Simulation summary

ZrNF in P21/c | r2SCAN meta-GGA | distance to the next valence band 0.00 eV
CaCl2·H2O in Pnma | r²SCAN+rVV10 | distance to the next valence band 0.03 eV